## the second transition state in the aqueous cleavage of the In-O bond of In(OH)2(H2O)-OSi(OH)3 (a cluster model of a silicate of In) by F⁻, 3 further explicit waters, etchant at 1 mol/L, a path on which the metal first binds the new group; at this point: 2 H transfers
ωB97M-V/SMD//B3LYP-D4 results
In-O Wiberg bond order (bond to the leaving group): 0.25